Computed values

Formula; Symmetry; Case; Functional; Remark; Result
AlB₃N₄; Pmm2; under an applied pressure of 4.5 GPa; rev-vdW-DF2; doubtful; hole effective mass mh* harmonically averaged over directions 1.123 m₀
GdLuO₃; P3m1; -; PBEsol; -; "hole effective mass mh* harmonically averaged over directions 0.896 m₀; maximum spin magnetic moment on a single atom 6.772 Bohr magnetons"